r2SCAN run on rhombohedral Ni1 Si2 Y1 in R-3m finished: mean atoms-in-molecules (AIM) basin volume for Y = 15.6 Å³, mean atoms-in-molecules (AIM) basin volume for Ni = 14.8 Å³, mean atoms-in-molecules (AIM) basin volume for Si = 17.7 Å³
r2SCAN run on monoclinic Ni1 Sb1 Si1 in P21/c finished: mean atoms-in-molecules (AIM) basin volume for Ni = 13.4 Å³, mean atoms-in-molecules (AIM) basin volume for Si = 15.3 Å³, mean atoms-in-molecules (AIM) basin volume for Sb = 22.5 Å³
r2SCAN run on cubic Cd1 Lu1 Ni4 in F-43m finished: mean atoms-in-molecules (AIM) basin volume for Lu = 13.2 Å³, mean atoms-in-molecules (AIM) basin volume for Ni = 13.1 Å³, mean atoms-in-molecules (AIM) basin volume for Cd = 16.6 Å³
r2SCAN run on tetragonal Mg1 Sc3 Zn2 in P4/mmm finished: mean atoms-in-molecules (AIM) basin volume for Sc = 14.0 Å³, mean atoms-in-molecules (AIM) basin volume for Mg = 23.2 Å³, mean atoms-in-molecules (AIM) basin volume for Zn = 27.7 Å³
r2SCAN+rVV10 run on triclinic C8H16Cl5NbO2 in P-1 finished: mean atoms-in-molecules (AIM) basin volume for Nb = 10.5 Å³, mean atoms-in-molecules (AIM) basin volume for H = 6.3 Å³, mean atoms-in-molecules (AIM) basin volume for C = 9.7 Å³, mean atoms-in-molecules (AIM) basin volume for O = 12.9 Å³, mean atoms-in-molecules (AIM) basin volume for Cl = 31.5 Å³
r2SCAN+U+rVV10 run on RbTlCo2Br8 in P-1 finished: mean atoms-in-molecules (AIM) basin volume for Rb = 30.3 Å³, mean atoms-in-molecules (AIM) basin volume for Tl = 32.2 Å³, mean atoms-in-molecules (AIM) basin volume for Co = 12.6 Å³, mean atoms-in-molecules (AIM) basin volume for Br = 38.6 Å³
r2SCAN run on orthorhombic Ni1 Pt1 W1 in Imm2 finished: mean atoms-in-molecules (AIM) basin volume for W = 13.4 Å³, mean atoms-in-molecules (AIM) basin volume for Ni = 11.0 Å³, mean atoms-in-molecules (AIM) basin volume for Pt = 16.9 Å³
r2SCAN run on orthorhombic Co2 La3 Zn3 in Cmcm finished: mean atoms-in-molecules (AIM) basin volume for La = 24.7 Å³, mean atoms-in-molecules (AIM) basin volume for Co = 19.1 Å³, mean atoms-in-molecules (AIM) basin volume for Zn = 21.3 Å³
r2SCAN+rVV10 run on trigonal Sc2Te3 (scandium sesquitelluride) in P-31c finished: mean atoms-in-molecules (AIM) basin volume for Sc = 11.7 Å³, mean atoms-in-molecules (AIM) basin volume for Te = 42.1 Å³
r2SCAN run on K4PdO4 in I4/m finished: mean atoms-in-molecules (AIM) basin volume for K = 19.5 Å³, mean atoms-in-molecules (AIM) basin volume for Pd = 19.9 Å³, mean atoms-in-molecules (AIM) basin volume for O = 16.1 Å³
r2SCAN+U run on orthorhombic Ba2 Fe1 O4 in Pnma finished: mean atoms-in-molecules (AIM) basin volume for Ba = 23.7 Å³, mean atoms-in-molecules (AIM) basin volume for Fe = 8.7 Å³, mean atoms-in-molecules (AIM) basin volume for O = 15.4 Å³
r2SCAN run on tetragonal Ca1 Pd2 Si2 in P4/nmm finished: mean atoms-in-molecules (AIM) basin volume for Ca = 13.2 Å³, mean atoms-in-molecules (AIM) basin volume for Pd = 21.2 Å³, mean atoms-in-molecules (AIM) basin volume for Si = 15.8 Å³
r2SCAN run on monoclinic Ca3 Co2 Ge4 in C2/m finished: mean atoms-in-molecules (AIM) basin volume for Ca = 13.9 Å³, mean atoms-in-molecules (AIM) basin volume for Co = 16.2 Å³, mean atoms-in-molecules (AIM) basin volume for Ge = 25.9 Å³
r2SCAN run on tetragonal Ni1 Pd3 Pt12 in P4/mmm finished: mean atoms-in-molecules (AIM) basin volume for Ni = 9.8 Å³, mean atoms-in-molecules (AIM) basin volume for Pd = 13.5 Å³, mean atoms-in-molecules (AIM) basin volume for Pt = 15.8 Å³
r2SCAN run on Y2Si in P-62m finished: mean atoms-in-molecules (AIM) basin volume for Y = 19.6 Å³, mean atoms-in-molecules (AIM) basin volume for Si = 37.0 Å³
r2SCAN run on tetragonal Ir1 Mn2 Rh1 in I4/mmm finished: mean atoms-in-molecules (AIM) basin volume for Mn = 10.0 Å³, mean atoms-in-molecules (AIM) basin volume for Rh = 15.8 Å³, mean atoms-in-molecules (AIM) basin volume for Ir = 18.4 Å³
r2SCAN+rVV10 run on monoclinic Au1 Ba8 Rh2 in C2/m finished: mean atoms-in-molecules (AIM) basin volume for Ba = 48.7 Å³, mean atoms-in-molecules (AIM) basin volume for Rh = 41.2 Å³, mean atoms-in-molecules (AIM) basin volume for Au = 48.9 Å³
r2SCAN+U run on monoclinic Ca2 O8 V3 in C2/m finished: mean atoms-in-molecules (AIM) basin volume for Ca = 12.2 Å³, mean atoms-in-molecules (AIM) basin volume for V = 7.0 Å³, mean atoms-in-molecules (AIM) basin volume for O = 13.9 Å³
r2SCAN run on Cs3RbRe2O8 in C2/m finished: mean atoms-in-molecules (AIM) basin volume for Cs = 36.9 Å³, mean atoms-in-molecules (AIM) basin volume for Rb = 25.0 Å³, mean atoms-in-molecules (AIM) basin volume for Re = 14.1 Å³, mean atoms-in-molecules (AIM) basin volume for O = 19.2 Å³
r2SCAN run on cubic Fe1 Ru1 Ta1 Ti1 in F-43m finished: mean atoms-in-molecules (AIM) basin volume for Ti = 9.4 Å³, mean atoms-in-molecules (AIM) basin volume for Ta = 14.5 Å³, mean atoms-in-molecules (AIM) basin volume for Fe = 14.3 Å³, mean atoms-in-molecules (AIM) basin volume for Ru = 20.0 Å³
r2SCAN run on Sr6N3H2Cl in P-3m1 finished: mean atoms-in-molecules (AIM) basin volume for Sr = 19.8 Å³, mean atoms-in-molecules (AIM) basin volume for N = 22.0 Å³, mean atoms-in-molecules (AIM) basin volume for H = 17.4 Å³, mean atoms-in-molecules (AIM) basin volume for Cl = 31.0 Å³
r2SCAN+rVV10 run on Ag2HgCl6 in P21/c finished: mean atoms-in-molecules (AIM) basin volume for Ag = 16.6 Å³, mean atoms-in-molecules (AIM) basin volume for Hg = 20.5 Å³, mean atoms-in-molecules (AIM) basin volume for Cl = 27.6 Å³
r2SCAN+rVV10 run on triclinic C12H10O4 in P-1 finished: mean atoms-in-molecules (AIM) basin volume for C = 8.9 Å³, mean atoms-in-molecules (AIM) basin volume for H = 5.9 Å³, mean atoms-in-molecules (AIM) basin volume for O = 16.2 Å³
r2SCAN run on rhombohedral Al1 Pd4 Y1 Zn2 in R-3m finished: mean atoms-in-molecules (AIM) basin volume for Y = 13.9 Å³, mean atoms-in-molecules (AIM) basin volume for Pd = 20.2 Å³, mean atoms-in-molecules (AIM) basin volume for Zn = 13.2 Å³, mean atoms-in-molecules (AIM) basin volume for Al = 6.7 Å³